First-principles data

Task: estimate the PET-OMAD-S (machine-learned potential) result for Pt2GeSi (P21/m).
Answer: formation enthalpy -0.63 eV atom⁻¹

Q: What does DFT-r2SCAN give for a neutral vacancy on the carbon sublattice (V_C) (next to 6 Ta) in Ta2NbC3 (P-3m1, no. 164) (supercell of 24 atoms)?
A: The average outward displacement of the defect's nearest neighbors is 0.021 Å and the greatest distance moved by any host atom is 0.039 Å.

Q: What does DFT-PBE give for MnZnTe2 (R3m, no. 160) (remark: not the ground state)?
A: The net spin moment is 1.25 Bohr magnetons per atom.

Q: What does DFT-PBEsol give for Ge4TeSe3 (R3m)?
A: The D_calc is 5.875 g/cm3, the average nearest-neighbor distance is 2.674 Å, the unit-cell edge length a is 7.974 Å, the c-axis lattice parameter is 10.09 Å, the average distance from Te to its 6 nearest neighbors is 2.865 Å and the average distance from Se to its 6 nearest neighbors is 2.859 Å.

Task: estimate the PBE+D3(BJ) result for TiSnSe4 (P2/m, no. 10).
Answer: average interlayer spacing 5.837 Å

Task: estimate the DFT-PBE result for the (010) facet of Co3NiCu (Imm2, no. 44) (film thickness 3.5 Å).
Answer: specific surface energy 2.15 J m-2

Q: What does DFT (LDA) give for TaNbN2 (P-6m2, no. 187)?
A: The density of states within about 0.2 eV of the Fermi energy is 0.086 states/eV per atom.

When BeO (P63mc) is measured, the electron affinity is 1.5 eV.
Q: What does PBE0@PBE give for the (10-10) facet of wurtzite BeO (film thickness 9.3 Å)?
A: The conduction band minimum below the vacuum level is 0.76 eV.

Task: estimate the DFT-PBE result for Li2AgSb (Cmcm, no. 63) (remark: doubtful: the gap is so narrow that the bands may be inverted).
Answer: direction-averaged hole mass m_h (harmonic mean) 0.141 mₑ

Task: estimate the DFT-PBE result for the (101) facet of anti-ThCr2Si2-type La2BiO2 (film thickness 11.6 Å).
Answer: calculated bandgap 0.00 eV

Task: estimate the DFT-PBE result for ZnCd7S2Se2Te4 (Pm, no. 6) (remark: doubtful: it includes the strain energy of another functional's geometry).
Answer: alloy formation enthalpy from the R3m parent compounds Cd4SSeTe2 and Zn4SSeTe2 -2.379 meV/atom

Q: What does DFT-r2SCAN give for a neutral vacancy on the vanadium sublattice (v_V) in TaNbVN3 (Amm2, no. 38) (supercell of 30 atoms)?
A: The density of states within about 0.4 eV of the Fermi energy is 0.260 states/eV per atom.

Q: What does PBE+U give for HfTiSi2O8 (I-4m2, no. 119)?
A: The average volume per atom is 10.6 Å^3/atom.

Task: estimate the PBE0 result for a nitrogen-on-oxygen substitution (N_O) (site 3 of 6) in TaVO5 (Pmm2, no. 25) (10% N substitution) (remark: doubtful: the step to a band edge, which was taken from another method's bands, may not hold here).
Answer: calculated HOMO-LUMO energy gap ΔE_HL 0.000 eV

Task: estimate the DFT-HSE06 result for Sr2MnSnO6 (P-3m1) (remark: doubtful: the step to a band edge, which was taken from another method's bands, may not hold here).
Answer: calculated bandgap 3.79 eV

Task: estimate the DFT-r2SCAN result for a carbon-on-nitrogen substitution (C_N) (site 2 of 4) in Si2GeN4 (P21/m, no. 11) (site fraction 1/16).
Answer: calculated largest energy gap near the Fermi level 2.487 eV and calculated HOMO-LUMO energy gap ΔE_HL 1.294 eV

Task: estimate the DFT-PBEsol result for the (100) facet of InGa2N3 (Cmc21, no. 36) (film thickness 9.9 Å).
Answer: ionization energy 6.12 eV

Q: What does HSEsol give for the (110) surface of LaTaO4 (C2/m) (7.7 Å film)?
A: The conduction band minimum below the vacuum level is 1.55 eV.

Task: estimate the PBE+D3 result for a (110) surface slab of AlN (film thickness ~9 Å).
Answer: ionization energy 4.63 eV

Q: What does revTPSS give for RhCuAg2 (Cmmm, no. 65) (remark: doubtful: it includes the strain energy of another functional's geometry)?
A: The alloy formation enthalpy from the Cmmm parent compounds RhCu3 and RhAg3 is 73.97 meV/atom.

Q: What does SCAN give for In2Ga3P2Sb3 (Imm2, no. 44) (remark: doubtful: it includes the strain energy of another functional's geometry)?
A: The alloy formation enthalpy from the Imm2 parent compounds In5P2Sb3 and Ga5P2Sb3 is -6.337 meV/atom.

Measurements on the (110) surface of Au (Fm-3m) find a work function of 5.2 eV (fcc, single crystal, (110) face).
Task: estimate the DFT (LDA) result for the (110) surface of Au (Fm-3m) (22.9 Å film).
Answer: E_vac − E_F 5.38 eV

Q: What does DFT-PBEsol give for Sr6Ca5La3 (Pm)?
A: The average distance from Ca to its 12 nearest neighbors is 3.911 Å and the average distance from La to its 12 nearest neighbors is 3.927 Å.

Q: What does DFT-PBE give for the (10-10) facet of TaNbC2 (P-3m1, no. 164) (film thickness 13.5 Å)?
A: The E_vac − E_F is 4.70 eV.